Simulation summary

Formula	Symmetry	Theory	ρ<sub>0λ</sub> along c [10⁻¹⁶ Ω m²]
lutetium nickel borocarbide	I4/mmm	PBEsol	9.989